Simulation summary

PBEsol on HSE06 geometries run on monoclinic O2Zr, S atom occupying an O lattice site, charge -1, spin 1/2, on the O site with 3 Zr at a mean 2.09 Å, about C1 symmetry, nucleus: Zr with 7 O at 2.07 to 2.28 Å, 3.17 Å from the atom with the most spin (remark: hardly checked against measurements for such a metal; the orbital term is left out, and may be large; the isotropic part lacks core polarization) finished: b(⁹¹Zr) (axial hf coupling, A∥ = a + 2b) = -6.18 MHz